{"compound": "Ba2Ta2O7", "space_group": "Cmcm", "system": "carriers: electrons", "method": "HSE06 without spin-orbit coupling, over all directions", "average electron effective mass [m_e]": 1.29}
{"compound": "Ca3Nb4O12F2", "space_group": "R-3m", "method": "r2SCAN meta-GGA", "average electron effective mass [m_e]": 0.83}
{"compound": "irarsite (IrAsS)", "space_group": "#198", "method": "r²SCAN, without spin-orbit coupling, over all directions", "average electron effective mass [m_e]": 0.71}
{"compound": "Na2Se2O7", "space_group": "P-1", "method": "r²SCAN, without spin-orbit coupling, over all directions", "average electron effective mass [m_e]": 0.65}
{"compound": "ZnBaO2", "space_group": "#152", "method": "HSE06 with spin-orbit coupling where it matters, over all directions", "average electron effective mass [m_e]": 0.40}
{"compound": "Ruddlesden-Popper ZrBa2O4", "space_group": "#139", "method": "r²SCAN, without spin-orbit coupling, over all directions", "average electron effective mass [m_e]": 0.57}
{"compound": "spinel ZnIn2O4", "space_group": "Fd-3m", "method": "HSE06 with spin-orbit coupling where it matters, over all directions", "average electron effective mass [m_e]": 0.24}
{"compound": "In3CuSe5", "space_group": "#1", "method": "HSE06 with spin-orbit coupling where it matters, over all directions", "average electron effective mass [m_e]": 0.13}
{"compound": "GaInSe3", "space_group": "#169", "method": "r²SCAN+rVV10, without spin-orbit coupling, over all directions", "average electron effective mass [m_e]": 0.17}
{"compound": "TaZrO4", "space_group": "#12", "method": "r²SCAN, without spin-orbit coupling, over all directions", "average electron effective mass [m_e]": 1.17}
{"compound": "Sn2MgO5", "space_group": "#63", "method": "r²SCAN, without spin-orbit coupling, over all directions", "average electron effective mass [m_e]": 0.30}
{"compound": "ScYS3", "space_group": "#62", "method": "r²SCAN, without spin-orbit coupling, over all directions", "average electron effective mass [m_e]": 1.35}
{"compound": "SnS2", "space_group": "#227", "method": "HSE06 with spin-orbit coupling where it matters", "average electron effective mass [m_e]": 0.43}
{"compound": "ZnSb2F8", "space_group": "#14", "system": "carriers: electrons", "method": "HSE06 with spin-orbit coupling where it matters, over all directions", "average electron effective mass [m_e]": 1.05}
{"compound": "Sr3V2O8", "space_group": "R-3m", "method": "r²SCAN, without spin-orbit coupling, over all directions", "average electron effective mass [m_e]": 2.52}
{"compound": "ZnThAsN", "space_group": "#166", "method": "HSE06 with spin-orbit coupling where it matters, over all directions", "average electron effective mass [m_e]": 0.44}